DFT results

crystal  symmetry  case  functional  result
MgCdSeS  P3m1  -  phonons at Γ and the response to a field (r2SCAN)  static permittivity, as AMSET was given it 7.9; polar phonon's effective energy 36 meV
ThOTe  P4/nmm  temperature: 600, bands: hse06, doping: 20  r2SCAN's bands fitted to HSE06's (with spin-orbit coupling)  band gap of the bands used, in HSE06 with spin-orbit coupling, negative for an overlap 0.15 eV
SrIr$_{6}$B$_{4}$  No. 191  -  r2SCAN, quasi-harmonic to first order  mean linear thermal expansion at 300 K by r2SCAN 6.4 10⁻⁶/K; mean linear thermal expansion from 300 to 1000 K by r2SCAN 7.41 10⁻⁶/K; mean Grüneisen parameter at 300 K by r2SCAN 1.77; thermal pressure coefficient at 300 K by r2SCAN 4.29 MPa/K
NiZnGa  No. 131  -  anisotropic Eliashberg theory in PBEsol  superconducting temperature by anisotropic Eliashberg theory 0.0 K